Calculated properties

[linear response in r2SCAN] TiNb2C2 (C2/c): λ = 0.71